Mg2ZnP2 in P3m1 by r2SCAN → net spin moment 0.00 μB/atom
Cs2MgHgBr6 in Fm-3m by r2SCAN+rVV10 → net spin moment 0.00 μB/atom